{"formula": "HfZrO4", "sg": "Pc", "case": "F_O–Ti_Hf, polar orthorhombic phase, Hf and Zr in alternate (001) planes, charge +2, spin 1/2, on the O site with 1 Hf and 2 Zr at a mean 2.11 Å, about C1 symmetry, nucleus: O with 1 Ti at 1.88 Å, 1 Zr at 2.28 Å and 1 Hf at 2.53 Å, 2.22 Å from the atom with the most spin", "xc": "hybrid DFT (HSE06)", "oxygen-17 hyperfine interaction tensor eigenvalue closest to zero [MHz]": 11.6, "¹⁷O A-tensor eigenvalue of intermediate magnitude [MHz]": 12.3, "largest-magnitude principal value of the ¹⁷O hyperfine tensor [MHz]": -179, "core-polarization contribution to the ¹⁷O isotropic hyperfine coupling constant [MHz]": 56.2}
{"formula": "monoclinic ZrO2", "sg": "P21/c", "case": "Ca on Zr's site next to a vacancy of O, charge -1, spin 1/2, on the O site with 3 Zr at a mean 2.09 Å, about C1 symmetry, nucleus: O with 3 Zr at 2.09 to 2.26 Å and 1 Ca at 2.34 Å, 4.54 Å from the atom with the most spin", "xc": "hybrid DFT (HSE06)", "oxygen-17 hyperfine interaction tensor eigenvalue closest to zero [MHz]": -1.30, "¹⁷O A-tensor eigenvalue of intermediate magnitude [MHz]": -1.62, "largest-magnitude principal value of the ¹⁷O hyperfine tensor [MHz]": -10.4, "core-polarization contribution to the ¹⁷O isotropic hyperfine coupling constant [MHz]": 1.80}
{"formula": "hafnon (HfSiO4)", "case": "Ti_Hf–Va_O, charge +1, spin 1/2, about Cs symmetry, nucleus: O with 1 Si at 1.65 Å, 1 Hf at 2.19 Å and 1 Ti at 2.19 Å, 2.19 Å from the atom with the most spin", "xc": "hybrid DFT (HSE06)", "oxygen-17 hyperfine interaction tensor eigenvalue closest to zero [MHz]": 2.79, "¹⁷O A-tensor eigenvalue of intermediate magnitude [MHz]": 6.47, "largest-magnitude principal value of the ¹⁷O hyperfine tensor [MHz]": 7.07, "core-polarization contribution to the ¹⁷O isotropic hyperfine coupling constant [MHz]": 0.02}
{"formula": "monoclinic HfO2", "sg": "P21/c", "case": "Hg on Hf's site, charge -3, spin 1/2, about C1 symmetry, nucleus: O with 3 Hf at 2.03 to 2.15 Å, 2.55 Å from the atom with the most spin", "xc": "hybrid DFT (HSE06)", "remark": "this charge is never the stable one", "oxygen-17 hyperfine interaction tensor eigenvalue closest to zero [MHz]": -63.1, "¹⁷O A-tensor eigenvalue of intermediate magnitude [MHz]": -63.3, "largest-magnitude principal value of the ¹⁷O hyperfine tensor [MHz]": -77.8, "core-polarization contribution to the ¹⁷O isotropic hyperfine coupling constant [MHz]": 2.83}
{"formula": "β-Ga2O3", "case": "Li_Ga–H_i, charge 0, spin 1/2, on the Ga site with 4 O at a mean 1.84 Å, about C1 symmetry, nucleus: O with 3 Ga at 1.85 to 2.00 Å, 2.5 Å from the atom with the most spin", "xc": "hybrid DFT (HSE06)", "oxygen-17 hyperfine interaction tensor eigenvalue closest to zero [MHz]": -10.0, "¹⁷O A-tensor eigenvalue of intermediate magnitude [MHz]": -10.1, "largest-magnitude principal value of the ¹⁷O hyperfine tensor [MHz]": -81.3, "core-polarization contribution to the ¹⁷O isotropic hyperfine coupling constant [MHz]": 20.1}
{"formula": "wurtzite ZnO", "sg": "P63mc", "case": "Os on Zn's site, charge +3, spin 1/2, about Cs symmetry, nucleus: O with 3 Zn at 1.97 to 2.00 Å and 1 Os at 2.07 Å, 2.07 Å from the atom with the most spin", "xc": "hybrid DFT (HSE06)", "oxygen-17 hyperfine interaction tensor eigenvalue closest to zero [MHz]": -2.75, "¹⁷O A-tensor eigenvalue of intermediate magnitude [MHz]": 4.05, "largest-magnitude principal value of the ¹⁷O hyperfine tensor [MHz]": 6.24, "core-polarization contribution to the ¹⁷O isotropic hyperfine coupling constant [MHz]": 0.27}
{"formula": "corundum (Al2O3)", "case": "Hf_Al–H_i, charge +1, spin 1/2, about C1 symmetry, nucleus: O with 3 Al at 1.86 to 1.99 Å, 1 Hf at 2.00 Å and 1 H at 2.10 Å, 2.1 Å from the atom with the most spin, mean of 2 alike", "xc": "hybrid DFT (HSE06)", "remark": "this charge is never the stable one", "oxygen-17 hyperfine interaction tensor eigenvalue closest to zero [MHz]": -1.60, "¹⁷O A-tensor eigenvalue of intermediate magnitude [MHz]": -1.73, "largest-magnitude principal value of the ¹⁷O hyperfine tensor [MHz]": -24.9, "core-polarization contribution to the ¹⁷O isotropic hyperfine coupling constant [MHz]": 5.75}
{"formula": "low quartz (SiO2)", "case": "Ge_Si–K_i, charge 0, spin 1/2, about C1 symmetry, nucleus: O with 1 Si at 1.60 Å, 1 Ge at 1.86 Å and 1 K at 2.46 Å, 1.86 Å from the atom with the most spin", "xc": "hybrid DFT (HSE06)", "remark": "this charge is never the stable one", "oxygen-17 hyperfine interaction tensor eigenvalue closest to zero [MHz]": -45.4, "¹⁷O A-tensor eigenvalue of intermediate magnitude [MHz]": -45.5, "largest-magnitude principal value of the ¹⁷O hyperfine tensor [MHz]": -65.7, "core-polarization contribution to the ¹⁷O isotropic hyperfine coupling constant [MHz]": 4.39}
{"formula": "bixbyite In2O3", "case": "Ga_In–Mo_In, charge +2, spin 1/2, on the In site with 6 O at a mean 2.19 Å and the In site with 6 O at a mean 2.19 Å, about C1 symmetry, nucleus: O with 1 Mo at 1.94 Å and 3 In at 2.25 to 2.36 Å, 1.94 Å from the atom with the most spin", "xc": "hybrid DFT (HSE06)", "oxygen-17 hyperfine interaction tensor eigenvalue closest to zero [MHz]": 3.75, "¹⁷O A-tensor eigenvalue of intermediate magnitude [MHz]": 5.82, "largest-magnitude principal value of the ¹⁷O hyperfine tensor [MHz]": -17.9, "core-polarization contribution to the ¹⁷O isotropic hyperfine coupling constant [MHz]": 3.75}
{"formula": "anatase TiO2", "case": "Ni_Ti, charge -1, spin 1/2, about D2d symmetry, nucleus: O with 1 Ni at 1.85 Å and 2 Ti at 1.95 Å, 1.85 Å from the atom with the most spin, mean of 2 alike", "xc": "hybrid DFT (HSE06)", "oxygen-17 hyperfine interaction tensor eigenvalue closest to zero [MHz]": 8.93, "¹⁷O A-tensor eigenvalue of intermediate magnitude [MHz]": -10.4, "largest-magnitude principal value of the ¹⁷O hyperfine tensor [MHz]": -10.5, "core-polarization contribution to the ¹⁷O isotropic hyperfine coupling constant [MHz]": -7.29}
{"formula": "GaAs", "case": "O_As–Si_As, charge -1, spin 1/2, about C1 symmetry, nucleus: O with 3 Ga at 1.98 to 2.04 Å, part of the defect, 3.05 Å from the atom with the most spin", "xc": "hybrid DFT (HSE06)", "remark": "this charge is never the stable one", "oxygen-17 hyperfine interaction tensor eigenvalue closest to zero [MHz]": -115, "¹⁷O A-tensor eigenvalue of intermediate magnitude [MHz]": -115, "largest-magnitude principal value of the ¹⁷O hyperfine tensor [MHz]": -134, "core-polarization contribution to the ¹⁷O isotropic hyperfine coupling constant [MHz]": 2.44}
{"formula": "MgO", "sg": "Fm-3m", "case": "Na on Mg's site next to Ti on Mg's site, charge -1, spin 1, about C2v symmetry, nucleus: O with 4 Mg at 2.01 to 2.10 Å, 1 Ti at 2.13 Å and 1 Na at 2.23 Å, 2.13 Å from the atom with the most spin, mean of 2 alike", "xc": "hybrid DFT (HSE06)", "oxygen-17 hyperfine interaction tensor eigenvalue closest to zero [MHz]": -2.55, "¹⁷O A-tensor eigenvalue of intermediate magnitude [MHz]": 3.25, "largest-magnitude principal value of the ¹⁷O hyperfine tensor [MHz]": 4.10, "core-polarization contribution to the ¹⁷O isotropic hyperfine coupling constant [MHz]": 0.57}
{"formula": "ZrSiO4", "sg": "I41/amd", "case": "N on O's site next to N on O's site, charge -1, spin 1/2, about C1 symmetry, nucleus: O with 1 Si at 1.63 Å and 2 Zr at 2.13 to 2.26 Å, 2.81 Å from the atom with the most spin", "xc": "hybrid DFT (HSE06)", "remark": "this charge is never the stable one", "oxygen-17 hyperfine interaction tensor eigenvalue closest to zero [MHz]": -0.64, "¹⁷O A-tensor eigenvalue of intermediate magnitude [MHz]": -0.74, "largest-magnitude principal value of the ¹⁷O hyperfine tensor [MHz]": -8.94, "core-polarization contribution to the ¹⁷O isotropic hyperfine coupling constant [MHz]": 2.02}
{"formula": "alpha-quartz GeO2", "sg": "P3_121", "case": "Al_Ge–Si_Ge, charge 0, spin 1/2, about C1 symmetry, nucleus: O with 1 Al at 1.72 Å and 1 Ge at 1.72 Å, 2.68 Å from the atom with the most spin", "xc": "hybrid DFT (HSE06)", "remark": "HSE06, which gave the structure, may spread the hole too far", "oxygen-17 hyperfine interaction tensor eigenvalue closest to zero [MHz]": 4.78, "¹⁷O A-tensor eigenvalue of intermediate magnitude [MHz]": 4.88, "largest-magnitude principal value of the ¹⁷O hyperfine tensor [MHz]": -54.4, "core-polarization contribution to the ¹⁷O isotropic hyperfine coupling constant [MHz]": 16.6}
{"formula": "rutile SnO2", "case": "Sc_Sn, charge +1, spin 1, about C2v symmetry, nucleus: O with 2 Sn at 2.18 Å and 1 Sc at 2.27 Å, with the most spin, mean of 2 alike", "xc": "hybrid DFT (HSE06)", "oxygen-17 hyperfine interaction tensor eigenvalue closest to zero [MHz]": 39.3, "¹⁷O A-tensor eigenvalue of intermediate magnitude [MHz]": 40.4, "largest-magnitude principal value of the ¹⁷O hyperfine tensor [MHz]": -156, "core-polarization contribution to the ¹⁷O isotropic hyperfine coupling constant [MHz]": 56.3}
{"formula": "A-La2O3", "case": "Cr_La, charge 0, spin 3/2, about Cs symmetry, nucleus: O with 1 Cr at 1.94 Å and 3 La at 2.47 to 2.54 Å, 1.94 Å from the atom with the most spin", "xc": "hybrid DFT (HSE06)", "oxygen-17 hyperfine interaction tensor eigenvalue closest to zero [MHz]": -1.97, "¹⁷O A-tensor eigenvalue of intermediate magnitude [MHz]": -8.23, "largest-magnitude principal value of the ¹⁷O hyperfine tensor [MHz]": -10.2, "core-polarization contribution to the ¹⁷O isotropic hyperfine coupling constant [MHz]": 0.56}
{"formula": "tetragonal SrTiO3", "sg": "I4/mcm", "case": "Tc on Ti's site, charge -1, spin 1, about C2h symmetry, nucleus: O with 1 Ti at 1.86 Å, 1 Tc at 2.02 Å and 4 Sr at 2.75 to 2.80 Å, 2.02 Å from the atom with the most spin, mean of 2 alike", "xc": "hybrid DFT (HSE06)", "remark": "some of the distortion may be the host's own", "oxygen-17 hyperfine interaction tensor eigenvalue closest to zero [MHz]": -1.13, "¹⁷O A-tensor eigenvalue of intermediate magnitude [MHz]": -1.77, "largest-magnitude principal value of the ¹⁷O hyperfine tensor [MHz]": 4.71, "core-polarization contribution to the ¹⁷O isotropic hyperfine coupling constant [MHz]": 2.47}
{"formula": "Si2N2O", "sg": "Cmc2_1", "case": "vanadium atom occupying a silicon lattice site, charge -2, spin 3/2, about C1 symmetry, nucleus: O with 1 Si at 1.57 Å and 1 V at 1.92 Å, 1.92 Å from the atom with the most spin", "xc": "hybrid DFT (HSE06)", "oxygen-17 hyperfine interaction tensor eigenvalue closest to zero [MHz]": 1.03, "¹⁷O A-tensor eigenvalue of intermediate magnitude [MHz]": 4.11, "largest-magnitude principal value of the ¹⁷O hyperfine tensor [MHz]": 5.26, "core-polarization contribution to the ¹⁷O isotropic hyperfine coupling constant [MHz]": 0.23}